{"compound": "N2H4(ads) → 2 NH2(ads) on Rh(111) with 11.9 preadsorbed F atoms per nm²", "system": "slab area 1.01 × 10⁻¹⁴ cm² per cell", "method": "harmonic transition-state theory on RPBE//rev-vdW-DF2", "log10 of the forward rate constant in s⁻¹ (200 °C)": -9.9, "log10 of the forward rate constant in s⁻¹ (300 °C)": -5.8, "log10 of the forward rate constant in s⁻¹ (400 °C)": -2.9}
{"compound": "reaction Ru(CH3)(Cp)* → Ru(Cp)* + CH3* on Ru(0001)", "method": "harmonic transition-state theory on optB88-vdW//rev-vdW-DF2", "remark": "the same calculation in rev-vdW-DF2 missed its lab check on barriers; an adsorbate's ring lies on the surface, and has nearly left its metal; the barrier may be far too high, as the top wasn't joined to the reactant; no saddle, as the path falls straight to the products", "log10 of the forward rate constant in s⁻¹ (200 °C)": 8.1, "log10 of the forward rate constant in s⁻¹ (300 °C)": 8.8, "log10 of the forward rate constant in s⁻¹ (400 °C)": 9.3}